| crystal | symmetry | system | functional | remark | result |
|---|---|---|---|---|---|
| In5AgNi2Pd2 (11-20) surface | P3m1 | film thickness 6.6 Å | HSE | doubtful | average DOS within approximately ±0.2 eV of the Fermi level 0.396 states/eV per atom |
| Sc2Ag3Ga2 | Cmmm | (100) surface, 10.3 Å film | r²SCAN | - | average DOS within approximately ±0.2 eV of the Fermi level 0.566 states/eV per atom |
| Ti2As (001) surface | Pnma | film thickness 4.1 Å | HSE | - | average DOS within approximately ±0.2 eV of the Fermi level 0.729 states/eV per atom |
| Ca2YAg | P4mm | - | GGA-PBEsol | - | average DOS within approximately ±0.2 eV of the Fermi level 1.090 states/eV per atom; mean magnitude of the group velocity on the Fermi surface 2.488 10⁵ m/s; G_VRH 18.20 GPa; polycrystalline Young's modulus (Hill) 45.71 GPa; stiffness matrix element C11 61.40 GPa; stiffness matrix element C12 14.84 GPa |
| ZnRh2Ge (110) surface | P4/mmm | film thickness 8.5 Å | GGA-PBEsol | doubtful | average DOS within approximately ±0.2 eV of the Fermi level 0.436 states/eV per atom |
| BiPd4As3 (100) surface | Imm2 | film thickness 9.7 Å | r²SCAN | - | average DOS within approximately ±0.2 eV of the Fermi level 0.341 states/eV per atom |
| Co4Fe (0001) surface | R-3m | film thickness 8.0 Å | BEEF-vdW | - | average DOS within approximately ±0.2 eV of the Fermi level 1.023 states/eV per atom; near-EF spin polarization -69.99 %; highest spin moment of any atom 2.655 μ_B |
| AlB7N4P4 | Cm | sheet, 1 layer | OFR2 | - | average DOS within approximately ±0.2 eV of the Fermi level 0.054 states/eV per atom |
| MoTi4 | P21/m | - | r²SCAN | - | average DOS within approximately ±0.2 eV of the Fermi level 1.174 states/eV per atom |
| ScNbGe | P4/nmm | (001) surface, 22.1 Å film | SCAN+rVV10 | - | average DOS within approximately ±0.2 eV of the Fermi level 0.862 states/eV per atom |
| W3Nb2Ta (110) surface | P4/mmm | film thickness 6.8 Å | r²SCAN | - | average DOS within approximately ±0.2 eV of the Fermi level 0.911 states/eV per atom |
| SnSc2N (11-20) surface | R-3m | film thickness 8.2 Å | r²SCAN+D3(BJ) | - | average DOS within approximately ±0.2 eV of the Fermi level 0.482 states/eV per atom |
| GaZn3Cu (010) surface | Cmcm | film thickness 17.2 Å | GGA-PBEsol | - | average DOS within approximately ±0.2 eV of the Fermi level 0.277 states/eV per atom |
| AlPd7Ge2 (100) surface | I4/mmm | film thickness 6.0 Å | GGA-PBEsol | - | average DOS within approximately ±0.2 eV of the Fermi level 0.432 states/eV per atom |
| Ba4Zn2In | R-3m | - | GGA-PBEsol | - | average DOS within approximately ±0.2 eV of the Fermi level 0.925 states/eV per atom; G_VRH 10.61 GPa; polycrystalline Young's modulus (Hill) 26.38 GPa; stiffness matrix element C11 31.74 GPa; stiffness matrix element C12 14.88 GPa; stiffness matrix element C13 6.77 GPa |
| Zn3Au2Sc2 (100) surface | C2/m | film thickness 8.8 Å | r²SCAN | - | average DOS within approximately ±0.2 eV of the Fermi level 0.683 states/eV per atom |
| AgCu4Zn5 | P4/mmm | (110) surface, 6.0 Å film | GGA-PBEsol | - | average DOS within approximately ±0.2 eV of the Fermi level 0.356 states/eV per atom |
| AuPt4 | - | slab cut parallel to the (101) plane, roughly 10 Å in thickness, a {531} face of the cubic parent, outermost platinum substituted with palladium | r²SCAN | - | average DOS within approximately ±0.2 eV of the Fermi level 1.354 states/eV per atom |
| Ti2W2C3 | C2/m | (001) surface, 15.4 Å film | r²SCAN | - | average DOS within approximately ±0.2 eV of the Fermi level 0.405 states/eV per atom |
| AlCuIrHf (110) surface | F-43m | film thickness 8.8 Å | vdW-DF-cx | - | average DOS within approximately ±0.2 eV of the Fermi level 0.569 states/eV per atom |
| LaCr2P2 | I4/mmm | (101) surface, 10.7 Å film | HSE | - | average DOS within approximately ±0.2 eV of the Fermi level 0.308 states/eV per atom; near-EF spin polarization -26.77 %; highest spin moment of any atom 3.421 μ_B |
| Al3Ag4 | R3m | - | GGA-PBEsol | doubtful | average DOS within approximately ±0.2 eV of the Fermi level 0.323 states/eV per atom |
| BaPt2GeBi | P21/m | - | HSE12 | - | average DOS within approximately ±0.2 eV of the Fermi level 0.263 states/eV per atom |
| Sc5GeTe4 (100) surface | I4/m | film thickness 13.7 Å | HSE | - | average DOS within approximately ±0.2 eV of the Fermi level 0.522 states/eV per atom |